Task: estimate the HSE06 result for a Rh-on-Hf substitution in baddeleyite-type hafnium(IV) oxide (charge -2, spin 1/2, about C1 symmetry, nucleus: O with 2 Hf at 1.99 to 2.09 Å and 1 Rh at 2.02 Å, 2.02 Å from the atom with the most spin).
Answer: principal ¹⁷O hyperfine value (smallest in size) -2.97 MHz, principal ¹⁷O hyperfine value (middle in size) -3.13 MHz, principal ¹⁷O hyperfine value (largest in size) -4.91 MHz and core-polarization part of the isotropic ¹⁷O hyperfine coupling -0.20 MHz

Task: estimate the HSE06 result for the C-Ge pair (C_{Al}–Ge_{Al}) in α-aluminum(III) oxide (space group R3̄c, no. 167) (charge -1, spin 1/2, about C3 symmetry, nucleus: O with 4 Al at 1.84 to 1.98 Å, 4.13 Å from the atom with the most spin, mean of 3 alike) (remark: this charge is never the stable one).
Answer: principal ¹⁷O hyperfine value (smallest in size) -3.58 MHz, principal ¹⁷O hyperfine value (middle in size) -3.62 MHz, principal ¹⁷O hyperfine value (largest in size) -5.66 MHz and core-polarization part of the isotropic ¹⁷O hyperfine coupling 0.38 MHz